Computed values

r2SCAN50 run on GaSeCl [Pmmn, no. 59] finished: strong-absorption onset (α = 10 μm⁻¹) = 5.395 eV, reflectivity R(λ = 589 nm) = 15.03 %, refractive index n (λ = 589 nm) = 2.266, extinction coefficient at 589 nm = 0.000, refractive index n (λ = 193 nm) = 3.319, extinction coefficient at 193 nm = 1.182